MgVRuCo in No. 216, neutral Ru vacancy (Vac(Ru)), 32-atom cell by PBEsol+DMFT → largest lasting moment of a d shell in the paramagnet 0.202 μB, largest instantaneous moment of a d shell 1.923 μB